With r²SCAN on r²SCAN+rVV10 geometries, we obtain for one triplet O2 molecule in carbon-doped oxide (SiCOH) with two CH3 for every three Si (amorphous Si27C18O45H54 model) (remark: not checked against measurements; the glass is a bond-switching model; the search can miss sites where the gas takes an electron or reacts) a ΔE_sol (free gas → lowest-energy site, negative if exothermic, median over 5 cells) of -0.07 eV.
With r²SCAN+rVV10, we obtain for one HCl molecule in densified vitreous SiO2 (remark: not checked against measurements; the glass is a bond-switching model; for the intact gas, which may also react with the glass) a ΔE_sol (free gas → lowest-energy site, negative if exothermic, median over 5 cells) of -0.08 eV and a ΔE_sol with ZPE (most stable site, relative to the free gas, < 0 if bound, median of 5 cells) of -0.02 eV.
With r²SCAN on r²SCAN+rVV10 geometries, we obtain for one N2 molecule in hybrid organosilica glass (SiCOH) with CH2 substituted for one in four bridging oxygens (simulation cell Si32C16O48H32) (remark: not checked against measurements; the glass is a bond-switching model) a ΔE_sol (free gas → lowest-energy site, negative if exothermic, median over 5 cells) of -0.06 eV.
Calculations on one H2 molecule in a-SiCN:H (21 at.% H, Si46N32C26H28) with r²SCAN on r²SCAN+rVV10 geometries (remark: not checked against measurements; the glass is a bond-switching model; for the intact gas, which may also react with the glass) yield a ΔE_sol (free gas → lowest-energy site, negative if exothermic, median over 5 cells) of -0.05 eV.
With r²SCAN+rVV10, we obtain for one H2 molecule in organosilicate glass (SiCOH) with one methyl group to three Si (modelled as Si30C10O55H30) (remark: not checked against measurements; the glass is a bond-switching model) a ΔE_sol (free gas → lowest-energy site, negative if exothermic, median over 5 cells) of -0.11 eV and a ΔE_sol with ZPE (most stable site, relative to the free gas, < 0 if bound, median of 5 cells) of -0.06 eV.
With PBE0-D3(BJ) on r²SCAN+rVV10 geometries, we obtain for one Ar atom in a-HfSiO4 (remark: not checked against measurements; a learned potential made the glass) a ΔE_sol (free gas → lowest-energy site, negative if exothermic, median over 5 cells) of -0.19 eV.
With r²SCAN on r²SCAN+rVV10 geometries, we obtain for one H2O molecule in hydrogenated amorphous silicon (a-Si:H) containing 10% hydrogen (H12Si108 supercell) (remark: not checked against measurements; a learned potential made the glass; for the intact gas, which may also react with the glass) a ΔE_sol (free gas → lowest-energy site, negative if exothermic, median over 5 cells) of -0.30 eV.
With rev-vdW-DF2 on r²SCAN+rVV10 geometries, we obtain for one Ar atom in sp²-bonded a-BN (remark: not checked against measurements; the glass is a bond-switching model; in some cells counted from a lower form of the glass) a ΔE_sol (free gas → lowest-energy site, negative if exothermic, median over 5 cells) of -0.24 eV.
Calculations on one N2 molecule in SiN:H (amorphous, H content 20 at.%, model Si44N62H26) with PBE0-D3(BJ) on r²SCAN+rVV10 geometries (remark: not checked against measurements; the glass is a bond-switching model; for the intact gas, which may also react with the glass) yield a ΔE_sol (free gas → lowest-energy site, negative if exothermic, median over 5 cells) of 0.08 eV.
Calculations on one Cl2 molecule in hydrogenated amorphous carbon (a-C:H) with 36% H (modelled as C96H54) with PBE0-D3(BJ) on r²SCAN+rVV10 geometries (remark: not checked against measurements; the glass is a bond-switching model; for the intact gas, which may also react with the glass) yield a ΔE_sol (free gas → lowest-energy site, negative if exothermic, median over 5 cells) of 1.69 eV.
Calculations on one Kr atom in hydrogen-free silicon oxycarbide glass with 9 atomic percent carbon (simulated as Si42C10O64) with r²SCAN on r²SCAN+rVV10 geometries (remark: not checked against measurements; the glass is a bond-switching model) yield a ΔE_sol (free gas → lowest-energy site, negative if exothermic, median over 5 cells) of -0.09 eV.
Calculations on one H2 molecule in amorphous Al3O3N with r²SCAN+rVV10 (remark: not checked against measurements; a learned potential made the glass; for the intact gas, which may also react with the glass) yield a ΔE_sol (free gas → lowest-energy site, negative if exothermic, median over 5 cells) of 0.35 eV and a ΔE_sol with ZPE (most stable site, relative to the free gas, < 0 if bound, median of 5 cells) of 0.51 eV.
Calculations on one H2 molecule in amorphous Si40O40N18C10H14 cell representing SiOCN with 11 at.% H with r²SCAN on r²SCAN+rVV10 geometries (remark: not checked against measurements; the glass is a bond-switching model) yield a ΔE_sol (free gas → lowest-energy site, negative if exothermic, median over 5 cells) of -0.05 eV.
With r²SCAN+rVV10, we obtain for one HCl molecule in a-Si4O5N2 (remark: not checked against measurements; a learned potential made the glass; for the intact gas, which may also react with the glass) a ΔE_sol (free gas → lowest-energy site, negative if exothermic, median over 5 cells) of -0.29 eV and a ΔE_sol with ZPE (most stable site, relative to the free gas, < 0 if bound, median of 5 cells) of -0.23 eV.
Calculations on one N2 molecule in a-SiCN:H (39 at.% H, Si36N22C28H54) with rev-vdW-DF2 on r²SCAN+rVV10 geometries (remark: not checked against measurements; the glass is a bond-switching model) yield a ΔE_sol (free gas → lowest-energy site, negative if exothermic, median over 5 cells) of -0.24 eV.